crystal, case, method, remark, result
InGaZnO4 in the amorphous phase, "Zn atom (bonded to 4 O at 1.89 to 1.95 Å), defect-free, quenched sample 1", r2SCAN, such values missed their lab check; a learned potential made the glass, C_Q(⁶⁷Zn) -11.8 MHz; asymmetry parameter η of the electric field gradient tensor 0.82
amorphous In-Ga-Zn oxide (In:Ga:Zn = 1:1:4), "Zn atom (bonded to 4 O at 1.93 to 2.12 Å), defect-free, quenched sample 2", r2SCAN, "such values missed their lab check; a learned potential made the glass; the sign means little, as η is near 1", C_Q(⁶⁷Zn) -19.3 MHz; asymmetry parameter η of the electric field gradient tensor 1
"amorphous mixed oxide of indium, gallium and zinc in the atomic proportions 4:2:3", "Zn atom (bonded to 4 O; 2.80 Å from the defect) at interstitial H (charge +1; as a hydroxyl; nearest metals Zn at 2.4 Å, Zn at 2.5 Å, Ga at 2.6 Å, In at 2.7 Å and In at 2.8 Å)", HSE06 on r²SCAN geometries, such values missed their lab check; a learned potential made the glass, C_Q(⁶⁷Zn) 13.7 MHz
"amorphous mixed oxide of indium, gallium and zinc in the atomic proportions 1:1:2", "Zn atom (bonded to 4 O at 1.87 to 2.15 Å), defect-free, quenched sample 2", HSE06 on r²SCAN geometries, such values missed their lab check; a learned potential made the glass, C_Q(⁶⁷Zn) -30.8 MHz
amorphous indium zinc oxide with an atomic In:Zn ratio of 1:3, "Zn atom (bonded to 4 O; 3.62 Å from the defect) at an O vacancy (charge 0; the missing O was bonded to 2 In and 2 Zn; nearest metals In at 1.4 Å, Zn at 2.1 Å, In at 2.7 Å, Zn at 3.2 Å and Zn at 3.3 Å)", LAK on r²SCAN geometries, such values missed their lab check; a learned potential made the glass; includes a lasting rearrangement of the glass, C_Q(⁶⁷Zn) 17.1 MHz
"amorphous mixed oxide of indium, gallium and zinc in the atomic proportions 5:1:6", "Zn atom (bonded to 4 O at 1.95 to 2.00 Å) (the higher in coupling of 2 such), defect-free, quenched sample 1", HSE06 on r²SCAN geometries, such values missed their lab check; a learned potential made the glass, C_Q(⁶⁷Zn) 12.7 MHz
"amorphous mixed oxide of indium, gallium and zinc in the atomic proportions 1:2:1", "Zn atom (bonded to 4 O; to 5 O without the defect; 2.34 Å from the defect) at an O vacancy holding two H (charge +2; as one H on metal and a hydroxyl; the missing O was bonded to 1 In, 2 Ga and 1 Zn; nearest metals Ga at 1.7 Å, Ga at 2.2 Å, In at 2.4 Å, Zn at 2.5 Å and Zn at 3.6 Å)", r2SCAN, such values missed their lab check; a learned potential made the glass, C_Q(⁶⁷Zn) 25.0 MHz; asymmetry parameter η of the electric field gradient tensor 0.79
amorphous In-Zn oxide (In:Zn = 1:5), "Zn atom (bonded to 5 O at 2.01 to 2.15 Å), defect-free, quenched sample 2", LAK on r²SCAN geometries, such values missed their lab check; a learned potential made the glass, C_Q(⁶⁷Zn) 16.6 MHz
"amorphous mixed oxide of indium, gallium and zinc in the atomic proportions 1:3:2", "Zn atom (bonded to 4 O; 3.50 Å from the defect) (the lower in coupling of 2 such) at an O vacancy holding one H (charge -1; as H on metal; the missing O was bonded to 3 Ga; nearest metals Ga at 1.4 Å, In at 2.1 Å, Zn at 2.4 Å, Ga at 3.3 Å and Ga at 3.4 Å)", HSE06 on r²SCAN geometries, "such values missed their lab check; a learned potential made the glass; metals trap two of the electrons, and in HSE06 such forms are almost never as stable as charge +1", C_Q(⁶⁷Zn) 14.7 MHz
"amorphous mixed oxide of indium, gallium and zinc in the atomic proportions 2:1:1", "Zn atom (bonded to 4 O at 1.92 to 2.13 Å), defect-free, quenched sample 3", HSE06 on r²SCAN geometries, such values missed their lab check; a learned potential made the glass, C_Q(⁶⁷Zn) 21.1 MHz